Calculated properties

PBE0 predicts that Pb2SnO4 [P1, #1] (biaxial ε∥ = +3%, (001) plane) has a computed band gap of 3.39 eV.
DFT-r2SCAN predicts that VNb2Ti [F-43m, #216] has a computed band gap of 0.00 eV.
revTPSS gives hcp elemental iron (sheared by +1.5% between the [0001] and [1-100] axes) a computed band gap of 0.00 eV. As measured, unstrained Fe (Im-3m) has a band gap of 0 eV (a metal, no gap).
DD-RSH-CAM predicts that SrMgZn2H4F4 [Cmmm] has a computed band gap of 7.16 eV.